Compound	System	Functional	Remark	Energy relative to the same capacitor with a film that started polar [meV per formula unit]
monoclinic P21/c ZrO2 (001) sandwiched between O-terminated RuO2(100) electrodes under short-circuit conditions	8 cation planes thick, clamped to the polar phase's lattice, twofold axis a along the polar phase's long axis, rutile RuO2 strained to fit the film, abrupt single-domain model	PBEsol on r2SCAN+rVV10 geometries	not checked against measurements; an electrode reconstructed; an energy is sensitive to spin; an electrode reconstructed in the reference capacitor; the film didn't stay polar in the reference capacitor	13